gas-phase ligand exchange Pt(MeCp)(CH3)3 + Al(CH3)2Cl → Pt(MeCp)(CH3)2Cl + Al(CH3)3 by transition-state theory with Eckart tunneling on ωB97M-V//ωB97X-D3(BJ) (remark: not checked against measurements) -> log10 P_rxn (per collision, T = 100 °C, high-pressure limit) -18.8, log10 P_rxn (per collision, T = 200 °C, high-pressure limit) -16.3, log10 P_rxn (per collision, T = 300 °C, high-pressure limit) -14.5, log10 P_rxn (per collision, T = 400 °C, high-pressure limit) -13.3